V_O in amorphous In-Ga-Zn-O (In:Ga:Zn = 1:3:2 at. ratio), mean over samples by HSE06 (relaxed in HSE06) + transition-state theory with r2SCAN prefactors (remark: a learned potential made the glass; not checked against measurements) -> log D (base 10, D in cm²/s) at 100 °C with E_F pinned at the CBM and trapping in the 0 charge state -27.1, log D (base 10, D in cm²/s) at 200 °C with E_F pinned at the CBM and trapping in the 0 charge state -21.6, log D (base 10, D in cm²/s) at 300 °C with E_F pinned at the CBM and trapping in the 0 charge state -18.0, log D (base 10, D in cm²/s) at 400 °C with E_F pinned at the CBM and trapping in the 0 charge state -15.5
O-vacancy defect in an a-In-Ga-O film composition of In:Ga = 1:2 (atomic), 180-atom supercell, sample 4 by HSE06 + transition-state theory with r2SCAN prefactors (remark: a learned potential made the glass; not checked against measurements; corrected for the glass's own relaxation) -> defect diffusivity at 100 °C in charge state +2, as log10(D in cm²/s) -17.9, defect diffusivity at 200 °C in charge state +2, as log10(D in cm²/s) -14.4, defect diffusivity at 300 °C in charge state +2, as log10(D in cm²/s) -12.2, defect diffusivity at 400 °C in charge state +2, as log10(D in cm²/s) -10.7
O-site vacancy in a low-density amorphous InGaZnO4 model (5.24 g/cm³), 168-atom supercell, sample 3 by DD-PBE0 + transition-state theory with r2SCAN prefactors (remark: a learned potential made the glass; not checked against measurements; corrected for the glass's own relaxation) -> log D (base 10, D in cm²/s) at 100 °C with E_F pinned at the CBM and trapping in the 0 charge state -33.6, log D (base 10, D in cm²/s) at 200 °C with E_F pinned at the CBM and trapping in the 0 charge state -26.2, log D (base 10, D in cm²/s) at 300 °C with E_F pinned at the CBM and trapping in the 0 charge state -21.4, log D (base 10, D in cm²/s) at 400 °C with E_F pinned at the CBM and trapping in the 0 charge state -18.0
an O vacancy in amorphous In-Ga-Zn oxide (In:Ga:Zn = 1:1:4), 156-atom sample no. 2 by HISS + transition-state theory with r2SCAN prefactors (remark: a learned potential made the glass; not checked against measurements; corrected for the glass's own relaxation) -> log D (base 10, D in cm²/s) at 400 °C with E_F pinned at the CBM and trapping in the 0 charge state -13.3
amorphous indium gallium zinc oxide (In:Ga:Zn = 3:1:1 in atomic ratio) with interstitial hydrogen, 168-atom supercell, sample 5 by r2SCAN + transition-state theory (remark: a learned potential made the glass; the activation energy is too high, to judge by measurements) -> defect diffusivity at 100 °C in charge state +1, as log10(D in cm²/s) -17.8, defect diffusivity at 200 °C in charge state +1, as log10(D in cm²/s) -14.1, defect diffusivity at 300 °C in charge state +1, as log10(D in cm²/s) -11.8, defect diffusivity at 400 °C in charge state +1, as log10(D in cm²/s) -10.2
O-vacancy defect in an a-In-Ga-O film composition of In:Ga = 1:5 (atomic), 180-atom supercell, sample 2 by r2SCAN + transition-state theory (remark: a learned potential made the glass; not checked against measurements) -> log D (base 10, D in cm²/s) at 100 °C with E_F pinned at the CBM and trapping in the 0 charge state -24.5, log D (base 10, D in cm²/s) at 200 °C with E_F pinned at the CBM and trapping in the 0 charge state -19.7, log D (base 10, D in cm²/s) at 300 °C with E_F pinned at the CBM and trapping in the 0 charge state -16.6, log D (base 10, D in cm²/s) at 400 °C with E_F pinned at the CBM and trapping in the 0 charge state -14.4
an O vacancy in amorphous In-Ga-Zn oxide (In:Ga:Zn = 1:1:2), 162-atom sample no. 3 by r2SCAN + transition-state theory (remark: a learned potential made the glass; not checked against measurements) -> defect diffusivity at 100 °C in charge state +2, as log10(D in cm²/s) -18.6, defect diffusivity at 200 °C in charge state +2, as log10(D in cm²/s) -14.7, defect diffusivity at 300 °C in charge state +2, as log10(D in cm²/s) -12.3, defect diffusivity at 400 °C in charge state +2, as log10(D in cm²/s) -10.7
amorphous indium gallium zinc oxide (In:Ga:Zn = 1:2:1 in atomic ratio) with interstitial hydrogen, 171-atom supercell, sample 6 by HSE06 (relaxed in HSE06) + transition-state theory with r2SCAN prefactors (remark: a learned potential made the glass; the activation energy is too high, to judge by measurements) -> log D (base 10, D in cm²/s) at 300 °C with E_F pinned at the CBM and trapping in the -1 charge state -12.2, log D (base 10, D in cm²/s) at 400 °C with E_F pinned at the CBM and trapping in the -1 charge state -10.6